crystal & symmetry & functional & a [Å] & unit-cell parameter c [Å] \\
\hline
GeHfO4 & P63mc & GGA-PBE & 6.020 & 9.818 \\